Computed values

formula; symmetry; case; functional; remark; result; experiment
anti-CdI2-type Ti2O; P-3m1; -; GGA-PBE; -; "lattice constant a 2.980 Å; lattice constant c 4.808 Å; density 5.018 g/cm³; mean distance to the nearest neighbour 2.145 Å; shortest distance between two atoms 2.145 Å"; a = 2.959 Å (anti-CdI2 type, 298 K), density = 5 g/cm³ (hexagonal, X-ray density)
(101̄0) wurtzite MgO surface; -; 5.7 Å thick; MS2; -; electron affinity 2.4 eV; MgO (Fm-3m): electron affinity = 1 eV
rock-salt InN; Fm-3m; (110) surface, 9.9 Å film; GGA-PBEsol; -; "mean distance to the nearest neighbour 2.242 Å; distance between the film's outermost nuclei 8.133 Å; shortest distance between two atoms 2.187 Å"; -
CuCaP; P6₃/mmc; -; GGA-PBE; -; volume 19 Å³/atom; -
SnPbI₆; R3; -; PET-OMAD-S+D3(BJ) (machine-learned potential); -; energy of formation -0.8 eV/atom; -
ordered NbS₁.₅Se₀.₅; P3m1; neutral niobium vacancy (next to 3 S and 3 Se), periodic cell with 24 atoms; PBE+D3(BJ); -; density of states within about 0.4 eV of the Fermi level 0.573 states/eV per atom; -
In₆Te₃Se₂S; Cm; ultrathin sheet, 2-layer stack; PBE+D3(BJ); doubtful; ionization energy 5.2 eV; -
Li₂Si; R3̄m; neutral lithium vacancy (11-fold site), 24-site supercell, μ_Si at the Si-rich limit; GGA-PBE; doubtful: it includes the strain energy of another functional's geometry; defect formation energy 0.8 eV; -